[r²SCAN] VNaCs2I6 [P-3m1], +1.5% [1-100]/[0001] shear strain: magnetic moment = 0.20 μB/atom
[r2SCAN+D3(BJ)] Pt4S5Te3 [Pm]: lattice constant a = 6.448 Å, lattice constant b = 3.740 Å, density = 8.798 g/cm³, mean distance to the nearest neighbour = 2.466 Å, β of the conventional cell = 91.48 °